Computed values

LaRhAl11 [C2/m, monoclinic] by DFT (r2SCAN) => electrons per atom (filled shells, La 5d) 2.4, band centre from the Fermi level (filled shells, La 5d) -2.75 eV, electrons per atom (filled shells, La 4f) 0.2, band centre from the Fermi level (filled shells, La 4f) -1.24 eV, electrons per atom (filled shells, Rh 4d) 8.5, band centre from the Fermi level (filled shells, Rh 4d) -3.54 eV
SrAl2Te4 [I4/m] by r2SCAN+rVV10 => electrons per atom (filled shells, Al 3p) 1.8, electrons per atom (filled shells, Te 5s) 1.7, band centre from the valence band top (filled shells, Te 5s) -10.33 eV, electrons per atom (filled shells, Te 5p) 4.6, band centre from the valence band top (filled shells, Te 5p) -1.80 eV
RbK3(SeO3)2 [P-3, trigonal] by DFT (r2SCAN) => electrons per atom (filled shells, Rb 4p) 6.0, band centre from the valence band top (filled shells, Rb 4p) -9.16 eV, electrons per atom (filled shells, K 3p) 6.0, band centre from the valence band top (filled shells, K 3p) -11.90 eV, electrons per atom (filled shells, Se 4p) 2.2, band centre from the valence band top (filled shells, Se 4p) -4.43 eV
Na4NpSb3Te8 [R-3m] by r2SCAN+rVV10 => electrons per atom (filled shells, Np 6d) 2.0, electrons per atom (filled shells, Np 5f) 4.2, band centre from the valence band top (filled shells, Np 5f) -0.42 eV, electrons per atom (filled shells, Sb 5s) 2.0, band centre from the valence band top (filled shells, Sb 5s) -8.67 eV, electrons per atom (filled shells, Sb 5p) 2.6
Ni4Zn3Ga2 [C2/m, monoclinic] by DFT (r2SCAN) => electrons per atom (filled shells, Ga 4p) 3.0, band centre from the Fermi level (filled shells, Ga 4p) -4.45 eV
ordered Sr0.5Ca0.5Ag [Amm2, orthorhombic] by DFT (r2SCAN) => electrons per atom (filled shells, Ag 4d) 9.9, band centre from the Fermi level (filled shells, Ag 4d) -5.09 eV
BaPd(PO4)2 [C2/m] by DFT (r2SCAN) => electrons per atom (filled shells, O 2p) 5.0, band centre from the valence band top (filled shells, O 2p) -3.28 eV
SrNb7O9 [P4/mmm, tetragonal] by DFT (r2SCAN) => electrons per atom (filled shells, Nb 4d) 3.5, band centre from the Fermi level (filled shells, Nb 4d) -3.67 eV, electrons per atom (filled shells, O 2p) 4.9, band centre from the Fermi level (filled shells, O 2p) -6.30 eV
Rb2HgNiF6 [Fm-3m] by r2SCAN+U => electrons per atom (filled shells, Rb 4p) 6.0, band centre from the valence band top (filled shells, Rb 4p) -8.69 eV, electrons per atom (filled shells, Hg 5d) 9.9, band centre from the valence band top (filled shells, Hg 5d) -4.69 eV, electrons per atom (filled shells, Ni 3d) 8.1, band centre from the valence band top (filled shells, Ni 3d) -2.07 eV
SrCu2Sn [R-3m, rhombohedral] by DFT (r2SCAN) => electrons per atom (filled shells, Cu 3d) 9.8, band centre from the Fermi level (filled shells, Cu 3d) -3.45 eV, electrons per atom (filled shells, Sn 5s) 1.5, band centre from the Fermi level (filled shells, Sn 5s) -8.25 eV, electrons per atom (filled shells, Sn 5p) 3.9, band centre from the Fermi level (filled shells, Sn 5p) -3.00 eV
ordered Mg0.5Hg0.5Se [C2/m, monoclinic] by r2SCAN+rVV10 => electrons per atom (filled shells, Hg 5d) 9.9, band centre from the valence band top (filled shells, Hg 5d) -6.74 eV, electrons per atom (filled shells, Se 4p) 5.1, band centre from the valence band top (filled shells, Se 4p) -2.15 eV
C2H12Cl2N8O10Sr [P-1, triclinic] by r2SCAN+rVV10 => electrons per atom (filled shells, C 2p) 1.6, band centre from the valence band top (filled shells, C 2p) -5.85 eV, electrons per atom (filled shells, O 2p) 4.7, band centre from the valence band top (filled shells, O 2p) -3.35 eV, electrons per atom (filled shells, N 2p) 3.8, band centre from the valence band top (filled shells, N 2p) -4.68 eV